DFT results

* CaNbNO2 (space group P4mm): GGA-PBEsol Debye characteristic temperature from elastic data 451.8 K
* MgCd2S2Se (space group Imm2): GGA-PBEsol Debye characteristic temperature from elastic data 224.7 K
* NbWMo2 (space group P4/mmm): GGA-PBEsol Debye characteristic temperature from elastic data 414.0 K
* GaAl2BSb4 (space group Amm2): PET-OMAD-S (machine-learned potential) Debye characteristic temperature from elastic data 274.7 K
* InAl3AsSb3 (space group Pm): GGA-PBEsol Debye characteristic temperature from elastic data 267.5 K
* Cs2SrCdBi2 (space group P-4m2): HSE12 Debye characteristic temperature from elastic data 117.7 K
* GaAlNAs (space group Pmn21): PET-OMAD-S (machine-learned potential) Debye characteristic temperature from elastic data 448.7 K
* CaPtWO6 (space group P312): DFT-LDA Debye characteristic temperature from elastic data 351.1 K